Calculated properties

r2SCAN run on monoclinic PrSeS (space group #14) finished: volumetric mass density = 5.73 g/cm^3, E_compound − E_competing phases = 45 meV/atom
r2SCAN+rVV10 run on tetragonal BiNbO₄ (bismuth niobate) (space group #141) finished: volumetric mass density = 6.52 g/cm^3, E_compound − E_competing phases = 149 meV/atom, E_coh = 5.66 eV per atom; vs observed: BiNbO4 (phase not stated): density = 7.297 g/cm³ (from XRD lattice parameters)
PBE run on rhombohedral LaRbS₂ (space group #166) finished: volumetric mass density = 3.85 g/cm^3, E_compound − E_competing phases = -147 meV/atom, E_coh = 4.69 eV per atom
r2SCAN+U run on KCo2F7 (space group C2/m) finished: volumetric mass density = 3.86 g/cm^3, E_compound − E_competing phases = 48 meV/atom
r2SCAN+rVV10 run on monoclinic ordered Rb₂SiSe₁.₅S₁.₅ (space group #8) finished: volumetric mass density = 3.28 g/cm^3, E_coh = 3.76 eV per atom
r2SCAN run on orthorhombic MgLi₂Cl₄ (space group #74) finished: volumetric mass density = 2.12 g/cm^3, E_compound − E_competing phases = -3 meV/atom, E_coh = 3.55 eV per atom
r2SCANh run on hexagonal VTlCl₃ (space group #194) finished: volumetric mass density = 4.74 g/cm^3
r2SCAN run on bilayer Ruddlesden–Popper La327 (space group #63) finished: volumetric mass density = 7.12 g/cm^3